Compound, Case, Theory, Remark, ΔE_ads (negative for stable adsorption) [eV], ΔE_ads relative to the clean surface (positive = weaker adsorption) [eV]
atomic iodine adsorbed on rhodium (111) with chlorine preadsorbed at 7.0 atoms/nm², 1.01 nm² of surface per periodic cell, r²SCAN+rVV10//rev-vdW-DF2, the same calculation in rev-vdW-DF2 missed its lab check on clean surfaces; the slab's lower magnetic state isn't used, -2.18, 1.44